Calculated properties

LDA gives a neutral In interstitial in Mg9In2Sn (P4/mmm) (24-atom cell) a density of states within about 0.4 eV of the Fermi level of 0.382 states/eV per atom.
r2SCAN+D3(BJ) predicts that sulfur incorporated on the selenium sublattice (S_Se) (site 6 of 7) in Hf₃Se₇Te₃Zr₂ (#156) (1/21 substitution) has a substitution energy of -0.49 eV.